{"compound": "amorphous InGaZnO_x (In/Ga/Zn molar ratio 1/2/1)", "system": "O atom (of those within 4 Å) whose 1s level changes most at an O vacancy (charge 0)", "method": "r2SCAN with a full core hole", "remark": "such values missed their lab check; a learned potential made the glass; some sites include a lasting rearrangement of the glass", "O K-edge onset shift relative to the same atom without the defect, averaged over 32 sites [eV]": -0.27, "defect-induced shift of the O K-edge XAS onset for the same atom (lowest of 32 sites) [eV]": -1.20, "maximum signed shift among 32 sites of the O K-edge NEXAFS onset from that of the same atom in the defect-free cell [eV]": 0.25, "1σ(ΔE_onset) for O K-edge absorption over 32 sites [eV]": 0.30, "O K-edge onset shift relative to the same atom without the defect, averaged over the 7 sites bonded to 2 Ga and 1 Zn [eV]": -0.13, "O K-edge onset shift relative to the same atom without the defect, averaged over the 3 sites bonded to 2 In and 1 Ga [eV]": -0.39}
{"compound": "Si(111), with one H on each top Si atom, then modified (H replaced by I: 5.2 per nm²)", "system": "recoil ejection of I from the surface, kick along the outward normal to the I atom, which has 1 I-Si bond to the surface and is outermost, 1.15 nm² cell at 0 K", "method": "r2SCAN molecular dynamics", "remark": "this method missed its lab check on differences between elements' cohesive energies", "minimum recoil kinetic energy needed to escape the surface [eV]": 3.63, "threshold recoil energy / frozen-atom removal energy": 1.32}